The reaction O-H* + Ru(tmm)(CO)3 → O-Ru(CO)3(tmm·H)* (Ru(tmm)(CO)3 = tricarbonyl(trimethylenemethane)ruthenium) at a full inhibitor layer of acetic acid (bound by AcOH + OH* → C2H3O2* + H2O; 5.7 per nm²), less one molecule per cell, on wurtzite-type CoO(0001) surface with a bridging OH coverage of 5.7 nm⁻² (model of the native oxide of Co) (1.40 nm² cell) was studied in HSE06-D3(BJ)//r2SCAN+rVV10 (remark: not checked against measurements; other bonds change too), where its energy change of reaction from isolated reactants to adsorbed products equals -0.82 eV.

Within r2SCAN+rVV10//rev-vdW-DF2, the reaction Ti(N(CH3)2)3(Cp)* + H* → Ti(N(CH3)2)3* + CpH* on Si-terminated C54-TiSi2(111) (remark: this method puts whole depositions too far uphill) is found to have a ΔE_rxn (species adsorbed separately) of -0.02 eV.

The reaction [C4H7O]* + MoCl5 → Cl* + [C4H7O]MoCl4* at a full inhibitor layer of butanal (bound by butanal → C4H7O* + ½ H2; 3.8 per nm²) on Ru (0001), bare (1.57 nm² cell) was studied in optB88-vdW//r2SCAN+rVV10 (remark: not checked against measurements), where its energy change of reaction from isolated reactants to adsorbed products equals -3.09 eV.

dissociation of adsorbed AlCl3I into adsorbed AlCl2I and an adsorbed Cl atom on Al-terminated γ-TiAl(110) was studied in optB88-vdW//rev-vdW-DF2 (remark: this method puts whole depositions too far uphill), where its ΔE_rxn (species adsorbed separately) equals -0.39 eV.

The reaction O-H* + HfCpCl3 → O-Hf(C5H5)Cl2* + HCl (HfCpCl3 = trichloro(cyclopentadienyl)hafnium) on OH-terminated amorphous Ta2O5 (4.7 OH nm⁻²) (1.27 nm² cell) was studied in ωB97M-V//r2SCAN+rVV10 (remark: not checked against measurements; one patch of a glass that a learned potential made; other bonds change too; the slab has a lower form), where its energy change of reaction from isolated reactants to adsorbed products equals -1.36 eV, its ΔE, separated reactants → separated products equals -0.87 eV and its energy cost of desorbing the volatile by-product equals 0.48 eV.

Within optB88-vdW//r2SCAN+rVV10, the reaction Ru(tmm)(CO)3 → Ru(tmm)(CO)2* + CO* (Ru(tmm)(CO)3 = tricarbonyl(trimethylenemethane)ruthenium) at a full inhibitor layer of butylamine (bound by BuNH2 → C4H10N* + ½ H2; 6.1 per nm²), less one molecule per cell, on bare Cu(111) (1.48 nm² cell) (remark: not checked against measurements) is found to have an energy change of reaction from isolated reactants to adsorbed products of 2.42 eV.

Within RPBE//rev-vdW-DF2, the reaction Rh(MeCp)* + H* → Rh* + MeCpH* on Rh(211) (MeCpH: 1-methylcyclopentadiene) (remark: this method puts whole depositions too far uphill) is found to have a ΔE_rxn (species adsorbed separately) of 0.30 eV.

amidinate ligand loss from Al(CH3CH(CH2)CH3)(Me-amd)* to give Al(CH3CH(CH2)CH3)* and Me-amd* on Al/Sc-terminated Al3Sc(111) (Me-amd: N,N'-dimethylacetamidinate) was studied in RPBE//rev-vdW-DF2 (remark: this method puts whole depositions too far uphill), where its ΔE_rxn (species adsorbed separately) equals 0.44 eV.

Within rev-vdW-DF2//r2SCAN+rVV10, the reaction RuCp2 → C10H9Ru* + H* (by C-H scission, with the H going to the surface's N; RuCp2 = bis(cyclopentadienyl)ruthenium) on bare TiN(100) surface (1.16 nm² cell) (remark: not checked against measurements) is found to have an energy change of reaction from isolated reactants to adsorbed products of 0.17 eV.

the reaction Ni(iPr-amd)2* → Ni(iPr-amd)* + iPr-amd* on Al/Ni-terminated NiAl(110) (iPr-amd: N,N'-diisopropylacetamidinate) was studied in RPBE//rev-vdW-DF2 (remark: this method puts whole depositions too far uphill), where its ΔE_rxn (species adsorbed separately) equals -1.85 eV.

the reaction IrCp(CO)* → Ir(Cp)* + CO* on Al/Ir-terminated IrAl(110) was studied in optB88-vdW//rev-vdW-DF2 (remark: this method puts whole depositions too far uphill), where its ΔE_rxn (species adsorbed separately) equals -0.34 eV.

Within RPBE//r2SCAN+rVV10, the reaction Ru(EtCp)(NC4H4) → Ru(EtCp)* + NC4H4* (Ru(EtCp)(NC4H4) = (ethylcyclopentadienyl)(pyrrolyl)ruthenium) on Co (0001), bare (0.84 nm² cell) (remark: not checked against measurements) is found to have an energy change of reaction from isolated reactants to adsorbed products of 0.37 eV.

Within optB88-vdW//r2SCAN+rVV10, the reaction N-H* + PH2(tBu) → N-PH(tBu)* + H2 (PH2(tBu) = (tert-butyl)phosphine) on amorphous Si2N2O surface terminated with 1.7 NH2, 3.4 OH and 3.4 NH groups per nm² (1.18 nm² cell) (remark: not checked against measurements; its edge-sharing tetrahedra may be unusually reactive; one patch of a glass that a learned potential made; the gaseous product is hardly bound there; the slab has a lower form) is found to have an energy change of reaction from isolated reactants to adsorbed products of -0.09 eV.

The reaction O-H* + MoO2Cl2 → O-MoO2Cl* + HCl at a full inhibitor layer of butanethiol (bound by BuSH + OH* → C4H9S* + H2O; 3.0 per nm²), less one molecule per cell, on hydroxylated m-ZrO2(-111) with 4.5 bridging OH/nm² (1.33 nm² cell) was studied in HSE06-D3(BJ)//r2SCAN+rVV10 (remark: not checked against measurements; the separated products may be too high), where its ΔE, separated reactants → separated products equals -0.76 eV.

Within rev-vdW-DF2 on r2SCAN+rVV10 geometries, the reaction Si-N + H2 → Si-H + H-N of one molecule with one Si-N bond in H-containing amorphous SiBCN (8 at.% H, simulated as Si28B24N54C8H10) (mean over 3 typical bonds) (remark: the same calculation in r2SCAN+rVV10 missed its lab check on reaction energies; the glass is a bond-switching model; this glass's gap and easiest reactions may be those of defects; many such bonds gave no path; at some sites the attacked bond doesn't fully break) is found to have an energy of the product minus that of the free molecule plus the empty glass of 1.47 eV.

Within rev-vdW-DF2, the reaction NH2* → NH* + H* on Si-terminated ZrSi2(021) (axes c < a < b) (remark: not checked against measurements) is found to have a ΔE_rxn (species adsorbed separately) of -0.09 eV.